First-principles data

## Si(100)-(2×1) slab fully H-capped at the dimers, one H per dimer atom, etch step (*Si)2SiCl2 → the surface without it + SiCl2(g) (SiCl2 leaving; once the site has reacted with 1 HCl), 1.18 nm² cell
HSE06-D3(BJ)//r2SCAN+rVV10 results
remark: r2SCAN+rVV10 missed its lab check on barriers; a spin crossing wasn't calculated; its electronic state is in doubt; the saddle may be that of another motion
Ea: 3.17 eV
reverse reaction barrier with the products still adsorbed: 0.03 eV

## hydroxylated α-cristobalite SiO₂(101) (single silanols, 4.9 OH/nm²), reaction O-SiH3* + H → O-SiH2* + H2 (hydrogen abstraction by a radical; following O-H* + SiH3(NiPr2) → O-SiH3* + HNiPr2; the grafted Si is bonded to one O of the surface), 1.63 nm² cell
HSE06-D3(BJ)//r2SCAN+rVV10 with a ωB97M-V cluster correction results
remark: not checked against measurements
Ea (from the adsorbed state): 0.06 eV
barrier height measured from the separated reactants: 0.05 eV
E(TS) − E(adsorbed products): 0.58 eV
overall energy barrier including desorption (largest rise from any state to a subsequent one): 0.08 eV